First-principles data

compound & space group & method & calculated minimum direct band gap [eV] \\
\hline
Sr$_{2}$SnO$_{2}$S$_{2}$ & No. 12 & HSE & 3.665 \\